Computed values

| compound | symmetry | case | functional | remark | thin-film resistivity at 295 K and 5 nm thickness [micro-ohm cm] | thin-film resistivity at 295 K and 10 nm thickness [micro-ohm cm] | thin-film resistivity at 295 K and 20 nm thickness [micro-ohm cm] |
|---|---|---|---|---|---|---|---|
| LaPd2Si2 | I4/mmm | (111) top surface, current along [1-10], single crystal with fully diffuse surfaces | r²SCAN + a Boltzmann size-effect model | not checked against measurements; its bulk resistivity comes from a calculation that missed its lab check | 38.4 | 31.7 | 28.2 |
| AlB2-type ScB2 | P6/mmm | (10-10) top surface, current in that plane and perpendicular to [-12-10], single crystal with fully diffuse surfaces | r²SCAN + a Boltzmann size-effect model | not checked against measurements; its bulk resistivity comes from a calculation that missed its lab check | 18.4 | 14.0 | 11.5 |